[ωB97X-D3(BJ)] product complex (PC) for the ligand exchange Al(CH₃)₂Cl(g) + BBr₃(g) → Al(CH₃)BrCl(g) + BBr₂CH₃(g), spin-zero state: Al-C distance (bond that the reaction breaks) = 3.83 Å, Al-C Mayer bond order (bond that the reaction breaks) = 0.00, B-Br distance (bond that the reaction breaks) = 2.15 Å, B-Br Mayer bond order (bond that the reaction breaks) = 0.74, Al-Br distance (bond that the reaction forms) = 2.42 Å, Al-Br Mayer bond order (bond that the reaction forms) = 0.70
[ωB97X-D3(BJ)] transition state of the gas-phase ligand exchange MoHCp(CO)3 + AlCl3 → MoHCl(CO)3 + AlCpCl2, singlet pathway, elementary step 1 of 2: Al-C distance (bond that the reaction forms) = 2.09 Å, Al-C Mayer bond order (bond that the reaction forms) = 0.63
[ωB97X-D3(BJ)] product complex of the gas-phase ligand exchange Pt(CH3)2(cod) + Al(N(CH3)2)3 → Pt(N(CH3)2)(CH3)(cod) + Al(N(CH3)2)2(CH3), singlet; cod: 1,5-cyclooctadiene: Al-C distance (bond that the reaction forms) = 1.98 Å, Al-C Mayer bond order (bond that the reaction forms) = 1.18
[ωB97X-D3(BJ)] intermediate of the gas-phase ligand exchange TaCp(CO)4 + AlCl3 → TaCl(CO)4 + AlCpCl2, spin singlet, original and newly formed bonds coexisting: Al-C distance (bond that the reaction forms) = 1.99 Å, Al-C Mayer bond order (bond that the reaction forms) = 1.09
[ωB97X-D3(BJ)] vapor-phase protonolysis of Al(CH₃CH(CH₃)O)(CH₃)I with HI, yielding Al(CH₃CH(CH₃)O)I2 + CH₄: Al-C distance (reacting bond in the first reactant) = 1.93 Å, Al-C Mayer bond order (reacting bond in the first reactant) = 1.14, Hirshfeld charge on the Al in the first reactant = 0.55 e, H-I distance (reacting bond in the second reactant) = 1.61 Å, H-I Mayer bond order (reacting bond in the second reactant) = 0.99
[ωB97X-D3(BJ)] exit-channel complex of the protolysis Al(CH₃)₂Cl(g) + H₂O₂(g) → Al(CH₃)(OOH)Cl(g) + CH₄(g), spin-zero state: Al-C distance (bond that the reaction breaks) = 2.95 Å, Al-C Mayer bond order (bond that the reaction breaks) = 0.14, H-O distance (bond that the reaction breaks) = 2.74 Å, H-O Mayer bond order (bond that the reaction breaks) = 0.00, Al-O distance (bond that the reaction forms) = 1.77 Å, Al-O Mayer bond order (bond that the reaction forms) = 1.35
[ωB97X-D3(BJ)] TS of the protolysis AlH(CH₃)₂(g) + H₂O₂(g) → AlH(CH₃)(OOH)(g) + CH₄(g), singlet PES: Al-C distance (breaking bond) = 2.11 Å, Al-C Mayer bond order (breaking bond) = 0.69, H-O distance (breaking bond) = 1.18 Å, H-O Mayer bond order (breaking bond) = 0.50, Al-O distance (forming bond) = 1.95 Å, Al-O Mayer bond order (forming bond) = 0.53
[ωB97X-D3(BJ)] the transition state of the gas-phase ligand exchange Ti(N(CH3)2)3Cp + AlCl3 → Ti(N(CH3)2)3Cl + AlCpCl2, singlet path: Al-C distance (forming bond) = 2.03 Å, Al-C Mayer bond order (forming bond) = 0.83
[ωB97X-D3(BJ)] pre-reaction complex of the gas-phase protolysis Al(C₂H₅)Cl₂ + HCl → AlCl₃ + C₂H₆, spin-zero state: Al-C distance (bond that the reaction breaks) = 1.93 Å, Al-C Mayer bond order (bond that the reaction breaks) = 1.07, H-Cl distance (bond that the reaction breaks) = 1.29 Å, H-Cl Mayer bond order (bond that the reaction breaks) = 0.93, Al-Cl distance (bond that the reaction forms) = 2.58 Å, Al-Cl Mayer bond order (bond that the reaction forms) = 0.35
[ωB97X-D3(BJ)] an intermediate of the gas-phase ligand exchange MnCp2 + AlH3 → MnHCp + AlH2Cp, sextet, with both the old and the new bonds: Al-C distance (bond that the reaction forms) = 2.13 Å, Al-C Mayer bond order (bond that the reaction forms) = 0.69
[ωB97X-D3(BJ)] an intermediate of the gas-phase ligand exchange AlH(C2H5)2 + AlH3 → AlH2(C2H5) + AlH2(C2H5), singlet, with both the old and the new bonds: Al-C distance (bond that the reaction breaks) = 2.15 Å, Al-C Mayer bond order (bond that the reaction breaks) = 0.55, Al-H distance (bond that the reaction breaks) = 1.72 Å, Al-H Mayer bond order (bond that the reaction breaks) = 0.48, Al-H distance (bond that the reaction forms) = 1.74 Å, Al-H Mayer bond order (bond that the reaction forms) = 0.45
[ωB97X-D3(BJ)] the product complex of the gas-phase ligand exchange W(CH3)6 + AlCl3 → W(CH3)5Cl + Al(CH3)Cl2, singlet: Al-C distance (bond that the reaction forms) = 1.93 Å, Al-C Mayer bond order (bond that the reaction forms) = 1.13
[ωB97X-D3(BJ)] transition state of the gas-phase ligand exchange NiCp(NO) + Al(CH3)3 → Ni(CH3)(NO) + Al(CH3)2Cp, singlet pathway, elementary step 1 of 2 (remark: spin-contaminated): Al-C distance (bond that the reaction forms) = 2.70 Å, Al-C Mayer bond order (bond that the reaction forms) = 0.21